Simulation summary

Task: estimate the r²SCAN result for interstitial O near the interface of HfSiO4 on Si(001) (7.1 Å into the amorphous HfSiO4 from interface 2, the lower (001) face of Si against HfSiO4, bonded to 1 Hf + 1 O at charge 0, bonded to 1 Hf + 1 Si at charge -2) (remark: one site in one model; shallow levels aren't counted).
Answer: charge state stable for all Fermi levels in the Si band gap -2 e

Q: What does r²SCAN give for a regular Si-Si bond with added H and F near the interface of SiO2 on Si(001) (model 2) (d_int = 1.9 Å (in Si, from interface #1)) (remark: one site in one model; shallow levels aren't counted)?
A: The charge state stable for all Fermi levels in the Si band gap is 0.00 e.